According to HSE06, Se-site Sb (SbSe) in ordered PbSe0.5Te0.5 (R3m) (1/7 substitution) (remark: doubtful: it includes the strain energy of another functional's geometry) has a ΔE_sub of 1.93 eV.

According to PBEsol, Se-site N (NSe) in famatinite-type Cu3AsSe4 (1/16 substitution) has a ΔE_sub of 1.57 eV.

According to optB88-vdW, Cd-site In (InCd) (site 1 of 2) in MgCd2Sn3O6 (P1) (1/4 substitution) (remark: doubtful: it includes the strain energy of another functional's geometry) has a ΔE_sub of 0.47 eV.

According to LDA, Te-site Br (BrTe) in Ag2In2Se3Te (C2) (1/4 substitution) (remark: doubtful: it includes the strain energy of another functional's geometry) has a ΔE_sub of -0.15 eV.

At the MACE-MPA-0 (machine-learned potential) level, As-site Cu (CuAs) (8-fold site) in niobium diarsenide (NbAs2) (C2/m) (1/24 substitution) shows a ΔE_sub of 2.43 eV.

At the PBEsol level, Ge-site Al (AlGe) in MnGaGe (P4/nmm) (1/8 substitution) shows a ΔE_sub of -0.15 eV.

At the PET-OMat-S (machine-learned potential) level, Cd substituting for Sn in Ca2SnO4 (Pbam) (1 in 4) shows a ΔE_sub of 4.86 eV.

According to MS-B86bl, Hf-site vanadium in Hf2TiS2Se4 (P-3m1) (1/8 substitution) (remark: doubtful: it includes the strain energy of another functional's geometry) has a ΔE_sub of 2.17 eV.

At the r²SCAN level, Co-site Ni (NiCo) (13-fold site) in Ti3Co2 (P4/mmm) (1/16 substitution) (remark: doubtful) shows a ΔE_sub of 0.15 eV.

According to r2SCAN+SOC, I substituting for Se (site 4 of 7) in NbW3Se7Te (P3m1) (1 in 21) (remark: doubtful: it includes the strain energy of another functional's geometry) has a ΔE_sub of 0.37 eV.

At the HSE06 level, Ni-site Zn (ZnNi) in LaNiP (P63/mmc) (1/12 substitution) (remark: doubtful: it includes the strain energy of another functional's geometry) shows a ΔE_sub of 0.79 eV.

At the HSE06 level, Pd-site Li (LiPd) (site 2 of 5) in HfPd12In3 (P4/mmm) (1/24 substitution) (remark: doubtful: it includes the strain energy of another functional's geometry) shows a ΔE_sub of -0.52 eV.

According to vdW-DF, O-site P (PO) (site 2 of 2) in Sr5CaO6 (C2/m) (1/24 substitution) (remark: doubtful: it includes the strain energy of another functional's geometry) has a ΔE_sub of 6.88 eV.

At the r2SCAN+SOC level, Sb-site Sn (SnSb) in NaMgSb (P4/nmm) (1/16 substitution) (remark: doubtful: it includes the strain energy of another functional's geometry) shows a ΔE_sub of 1.66 eV.

According to PBEsol, V substituting for Ti in Hf3TiAs4 (P3m1) (1 in 4) has a ΔE_sub of 1.39 eV.

At the r²SCAN level, Mn-site Zn (ZnMn) in YMnGe (Pnma) (1/8 substitution) (remark: doubtful: it includes the strain energy of another functional's geometry) shows a ΔE_sub of -0.11 eV.

At the HSE06 level, Al-site Pb (PbAl) in A15 triniobium aluminide (Pm-3n) (1/8 substitution) (remark: doubtful: it includes the strain energy of another functional's geometry) shows a ΔE_sub of 0.89 eV.

According to optB88-vdW, Mg-site Ca (CaMg) (next to 12 Cu, 1 In and 3 Mg) in Mg3Cu8In (P3m1) (1/9 substitution) (remark: doubtful: it includes the strain energy of another functional's geometry) has a ΔE_sub of -0.09 eV.

According to LDA, Si-site In (InSi) (site 4 of 5) in ordered Sn0.1Si0.9 (Cm) (1/45 substitution) (remark: doubtful: it includes the strain energy of another functional's geometry) has a ΔE_sub of 1.01 eV.

At the r²SCAN level, Sb-site In (InSb) (site 1 of 2) in Ca8BiSb5 (I-4) (1/10 substitution) shows a ΔE_sub of 1.00 eV.

According to PBEsol, In substituting for Al (site 1 of 3) in MnAl6 (Cmcm) (1 in 24) has a ΔE_sub of 0.86 eV.

At the LDA level, As-site S (SAs) in arsenic(III) telluride (As2Te3) (P-1) (1/14 substitution) (remark: doubtful: it includes the strain energy of another functional's geometry) shows a ΔE_sub of 0.97 eV.

At the r²SCAN level, La substituting for Ba in Ba2Mg6In (C2/m) (1 in 8) shows a ΔE_sub of 0.00 eV.

At the HSE06 level, As-site Se (SeAs) in Ca3AsClBr2 (P4/mmm) (1/4 substitution) (remark: doubtful: it includes the strain energy of another functional's geometry) shows a ΔE_sub of -0.02 eV.